Within B2GP-PLYP-D3(BJ)//ωB97X-D3(BJ), the gas-phase ion-pair formation e⁻ + SnCl2(CO) → SnCl(CO)⁺ + Cl⁻ + e⁻ (remark: not checked against measurements) is found to have a thermochemical threshold energy at 0 K of 7.21 eV.
A Fe dopant on a Si site in beta-Si3N4 (net spin moment: 4 μB for charge 0, 5 μB for charge -1) was studied in DD-r2SCAN (remark: the spin is unsure; may be a broken-symmetry spin state; such values missed their lab check), where its emission width at 0 K (electron capture at charge 0) equals 0.63 eV.